At the r2SCAN+rVV10, at 0 K, by one route level, CdK₂S₄Si (C2, no. 5) shows a spontaneous polarization P_s of 3.5 μC cm⁻².

At the r2SCAN+rVV10, at 0 K, by one route level, lithium metaborate dihydrate (P2, no. 3) shows a spontaneous polarization P_s of 59.2 μC cm⁻².